Calculated properties

Ni thermal ALD process NiCl<sub>2</sub>/HI/H<sub>2</sub> on Ni(111), doses: 10 Pa for 2 s then 100 Pa for 10 s then 100 Pa for 10 s, with 5 s purges; a mean-field microkinetic model on r²SCAN+rVV10//rev-vdW-DF2 (worse than guessing on published processes) (remark: this model missed its lab check; growth may be false or begin too cold, as the functionals may put it too far downhill; etching; etching may be this functional's error); net Ni atom uptake per ALD cycle at 400 °C: -0.93 atoms/nm²